Computed values

A (100) slab of tetragonal intermetallic BaGa₄ in I4/mmm (13.6 Å thick film) was studied in HSE06 hybrid DFT, where its calculated band gap equals 0.00 eV.
Within rVV10, a neutral vacant Te site (site 1 of 6) in triclinic CdHg₅Te₆ (cadmium mercury telluride) in P1 (24-atom supercell, referenced to the pure elements) (remark: doubtful: it includes the strain energy of another functional's geometry) is found to have a defect formation energy of 0.83 eV.
Within DFT (PBEsol), a Ga-on-Zn substitution (site 3 of 3) in monoclinic ordered Hg₀.₄Zn₀.₆S in Cm (1 out of 9) is found to have a substitution energy of 0.88 eV.
A neutral Pd interstitial in monoclinic PdBa₄SeI₂ in P2/m (32-atom host supercell) was studied in HSE06 hybrid DFT, where its density of states within about 0.4 eV of the Fermi level equals 0.513 states/eV per atom.